DFT results

## AsGeInO6 (space group P312)
r2SCAN+rVV10, averaged at 300 K results
mean hole mass: 4.42 mₑ

## O8PoSi2Th (space group I-4m2)
HSE06 results
computed least direct gap: 5.41 eV

## oxygen-bridged dimer of F-terminated Si (left) and Cl-terminated Si(NH) (right), subjected to +2% strain
PBE results
strain and crowding energy: 0.61 eV per dimer
ionisation energy: 5.59 eV

## B2Rh2Sr(110) slab (space group Fddd)
r2SCAN results
surface energy: 1.40 J/m2

## Ca2Ge2OS6Zn (space group P-421m)
r2SCAN results
volume: 21.5 Å³/atom

## ScSbO4 (space group P2/c)
r2SCAN results
density: 5.48 g/cm³
cohesive energy: 5.55 eV/atom

## BeO3Pb2 (space group P321)
HSE06+D3 results
net moment: 0.00 μB/atom

## ordered AgTe0.5S1.5 (space group Cc)
r2SCAN results
energy of formation: -0.09 eV/atom

## YRh5 (space group P6/mmm)
r2SCAN+rVV10 results
density: 10.15 g/cm³
energy above competing phases: 92 meV/atom
cohesive energy: 5.87 eV/atom
states at Fermi level: 1.15 per eV per atom

## Ge4Hf2Nb3 (space group Pnma)
r2SCAN results
volume: 17.3 Å³/atom

## rhombohedral FOY (space group R-3m)
r2SCAN+rVV10 results
density: 5.28 g/cm³
energy above competing phases: -31 meV/atom
cohesive energy: 6.96 eV/atom
observed: density 5.23 g/cm³ (rhombohedral, powder, X-ray density, X-ray diffraction)

## CaAlSnH (space group P3m1)
r2SCAN+rVV10 results
net moment: 0.00 μB/atom

## Al2In2O7Zn(10-17) slab (space group R3m)
r2SCAN results
remark: may be polar
surface energy: 1.57 J/m2

## B2SmTc2 (space group Fddd)
r2SCAN results
density: 8.10 g/cm³
energy above competing phases: 91 meV/atom
states at Fermi level: 0.49 per eV per atom

## SnS containing 10^20.1 Na atoms/cm³, grown at 400 °C and anion richness 0.9 (0 = anion-poor, 1 = anion-rich)
Our DFT code (r2SCAN) results
remark: in holes, at the solubility limit
log10 of the doping limit per cm³: 20.33

## AsCaPd9 (space group P4mm), C in an interstitial position (C_{i})
r2SCAN results
binding energy of one added C atom: -0.24 eV
volume that one added C atom takes up: 8.1 Å³
change of the cell's net moment with one C atom added: 0.00 μB

## SnSe, doped with 10^19.05 cm⁻³ Na, grown at 700 °C with anion share 0.6
Our DFT code (r2SCAN) results
remark: in holes, at the solubility limit
log10 of the doping limit per cm³: 20.62

## CuRaSi (space group P213)
r2SCAN results
energy of formation: -0.23 eV/atom

## silicon containing 10^19.2 boron atoms per cm³ and grown at 1200 °C
VASP (PBEsol) results
log10 of the holes per cm³: 19.20
acceptor level: 0.0263 eV
log10 of the compensating charge per cm³: 13.06
supersaturation: -0.345 eV

## scotlandite (O3PbS)
G₀W₀@r2SCAN (with r2SCAN's spin-orbit coupling added) results
computed least direct gap by G0W0 with spin-orbit coupling: 4.65 eV
computed excess of the least direct gap over the band gap by G0W0 with spin-orbit coupling: 0.00 eV

## CaPd3 (space group Pm-3m)
r2SCAN results
volume: 17.1 Å³/atom

## MoTcP (space group Pnma)
r2SCAN results
net moment: 0.00 μB/atom

## CeHfRe4(0001) slab (space group P-3m1), another cut
PBE results
surface energy: 2.00 J/m2

## IRhTe (space group P-3m1)
r2SCAN+rVV10 results
density: 7.38 g/cm³
energy above competing phases: 9 meV/atom
cohesive energy: 3.64 eV/atom
states at Fermi level: 0.25 per eV per atom

## GaSb–AlSb alloy (40% AlSb) doped with Be to 10^19.5 cm⁻³, grown at 450 °C, anion share 0.5 and a hydrogen partial pressure of 10^−3 bar, with a post-growth anneal at 350 °C
Our DFT code (r2SCAN) results
log10 of the holes per cm³: 19.50
log10 of the solubility per cm³: 19.70
supersaturation: -0.0685 eV

## O4RhV (space group I41md)
r2SCAN results
computed least direct gap: 0.40 eV

## ArBaO2Tl2 (space group R-3m)
rev-vdW-DF2 results
density: 6.37 g/cm³
energy above competing phases: 21 meV/atom

## Cu4Ge4Zr3(121) slab (space group Immm)
r2SCAN results
remark: on (121), nearest to Cu
energy of NH3's fragments side by side in r2SCAN: -1.73 eV

## ReSi2 (space group I4/mmm)
r2SCAN results
energy of formation: -0.14 eV/atom
observed: formation enthalpy -90.4 kJ/mol (tetragonal, 298 K, uncertainty 31.4 kJ/mol)

## Mg2FeH6 (space group Fm-3m), interstitial H
the study of a defect (r2SCAN, against HSE06's band edges) results
defect's formation energy in mid-gap, under the growth that favours it: 1.11 eV

## Si: silicon with 1 C, 2 N and 1 H added, and 1 Si removed, in charge state +1, structure 1f3f2a
r2SCAN results
energy from the start: -0.68 eV

## GaHO2 (space group R3m)
r2SCAN results
net moment: 0.00 μB/atom